Q: What does a calculation of the electrons' pair interaction (RPA screening on LDA's bands) give for Ti$_4$CN$_3$ (space group R$\bar{3}$m)?
A: The dimensionless screened Coulomb repulsion μ is 0.23.

Task: estimate the DFT (r2SCAN) result for ζ-dimanganese nitride.
Answer: formation energy from the elements -0.46 eV atom⁻¹

Task: estimate the DFT (r2SCAN) result for InTe$_2$ (space group Cmcm).
Answer: theoretical density 6.48 g cm⁻³, ΔE vs. competing phases 95 meV atom⁻¹, cohesive energy (E$_{coh}$) 2.60 eV atom⁻¹ and DOS at the Fermi level 0.19 per eV per atom

In experiments on WO3 (phase not stated), the band gap is 2.8 eV (indirect, approximate).
Q: What does DFT (r2SCAN) give for tungstia (space group P2$_1$/c)?
A: The calculated E$_g$ is 2.16 eV.

Q: What does r2SCAN+rVV10 give for Ca$_3$SbBO$_3$ (space group P6$_3$/mmc)?
A: The theoretical density is 3.47 g cm⁻³, the ΔE vs. competing phases is -37 meV atom⁻¹ and the cohesive energy (E$_{coh}$) is 5.67 eV atom⁻¹.

Task: estimate the hybrid DFT (HSE06) result for SrPo (space group Fm-3m).
Answer: calculated smallest direct gap 2.34 eV and calculated electronic band gap E$_g$ with SOC included 1.42 eV

Task: estimate the r2SCAN, for the best-conducting or the mean polarisation result for CsCl-type YSb (space group Pm-3m) (remark: above a zero of ε1 at 1.53 eV that is too damped to count).
Answer: lowest plasmon excitation energy (polarization-averaged or polarized along the best-conducting direction) 15.25 eV

Task: estimate the r2SCAN+U, with HSE06's ε∞ result for LiMnVO$_4$ (space group Cmcm).
Answer: maximum phonon frequency ω$_{max}$ at Γ (with NAC) 936 cm⁻¹

Task: estimate the r2SCAN+U result for MgScTi(PO$_4$)$_3$ (space group R3c).
Answer: elastic shear modulus 59 GPa and E-modulus 152 GPa

Task: estimate the Boltzmann equation in the hybrid HSE06 result for Sc$_7$Au$_2$Te$_2$ (space group Imm2) (remark: without scattering by electrons; metallic, and in good metals electrons carry most of the heat; the lattice part leaves out scattering by electrons, so may be too high).
Answer: HSE06 Boltzmann-transport lattice thermal conductivity anisotropy (highest/lowest direction) at room temperature 1.20, smallest principal value of the HSE06 BTE lattice thermal conductivity tensor at room temperature 1.69 W m-1 K-1 and direction-averaged lattice thermal conductivity κ$_{lat}$ at room temperature from the HSE06 phonon BTE 1.89 W m-1 K-1

Q: What does DFT (PBEsol) give for BiPtSe (space group P2$_1$3)?
A: The electrical resistivity of a square nanowire 8 nm wide at room temperature (with SOC) is 85.8 micro-ohm cm.

Q: What does hybrid DFT (HSE06) give for Ag$_3$SbS$_4$ (space group Pmn2$_1$)?
A: The calculated E$_g$ is 1.18 eV.